r2SCAN+rVV10 predicts that Pb on Ga's site in zinc-blende GaSb [F-43m] has a distance from the Pb atom to its nearest neighbour, Sb (charge 0) of 2.90 Å and a displacement of the Pb atom from the lattice site (charge 0) of 0.47 Å.